Simulation summary

As$_{4}$Ba$_{3}$ (Fdd2) / r²SCAN+rVV10 (remark: without LO-TO splitting) / maximum zone-center phonon frequency (no LO-TO splitting) 230 1/cm
spinel Co3Se4 (Fd-3m) / r2SCAN (remark: without LO-TO splitting) / maximum zone-center phonon frequency (no LO-TO splitting) 293 1/cm
Ag$_{2}$CaSiTe$_{4}$ (I-42m) / r²SCAN+rVV10 (remark: has imaginary modes; without LO-TO splitting) / maximum zone-center phonon frequency (no LO-TO splitting) 348 1/cm
Ni3C (R-3c) / r2SCAN (remark: without LO-TO splitting) / maximum zone-center phonon frequency (no LO-TO splitting) 687 1/cm
Bi$_{2}$O$_{6}$S (C2/c) / r2SCAN (remark: without LO-TO splitting) / maximum zone-center phonon frequency (no LO-TO splitting) 1122 1/cm
Cr2(CN2)3 (R-3c) / r2SCAN (remark: without LO-TO splitting) / maximum zone-center phonon frequency (no LO-TO splitting) 2196 1/cm
Mg14ZnNiO16 (Pmmm) / r²SCAN+U (remark: without LO-TO splitting) / maximum zone-center phonon frequency (no LO-TO splitting) 629 1/cm
FeIrO$_{6}$Sr (P312) / r²SCAN+U (remark: without LO-TO splitting) / maximum zone-center phonon frequency (no LO-TO splitting) 719 1/cm